First-principles data

compound  symmetry  functional  result
Bi2LaRh  #139  HSE06  calculated band gap Eg 0.00 eV
Al3C3Ti2V4  #15  r²SCAN  elastic stiffness C46 -0.1 GPa
AlCl3O2S  #2  r²SCAN+rVV10  mean atoms-in-molecules (AIM) charge on Al 2.53 e; mean atoms-in-molecules (AIM) charge on S 2.29 e; mean atoms-in-molecules (AIM) charge on Cl -0.63 e; mean atoms-in-molecules (AIM) charge on O -1.47 e
F5Rb2Sc  #12  r²SCAN  effective mass of holes at 11° to the c-axis 24 m_e; hole effective mass along the b axis 29 m_e
Se4SnSr3  #25  r²SCAN+rVV10  average atomic basin volume of strontium from Bader analysis 19.4 Å^3; average atomic basin volume of tin from Bader analysis 25.8 Å^3; average atomic basin volume of selenium from Bader analysis 38.7 Å^3
Mg2Pt3Cu2  Cmmm  r²SCAN  imaginary part of the interband dielectric function at 3 eV 11; imaginary part of the interband dielectric function at 5 eV 5.5
Lu2NiGeO6  R-3  r²SCAN+U  energy offset ΔE to the next same-spin valence band 0.04 eV
AsBi3Te2  #15  r²SCAN+rVV10  Bi 6s partial density of states at the Fermi level per eV per Bi atom 0.010; Bi 6p partial density of states at the Fermi level per eV per Bi atom 0.70; As 4s partial density of states at the Fermi level per eV per As atom 0.081; As 4p partial density of states at the Fermi level per eV per As atom 0.10; Te 5s partial density of states at the Fermi level per eV per Te atom 0.047; Te 5p partial density of states at the Fermi level per eV per Te atom 0.17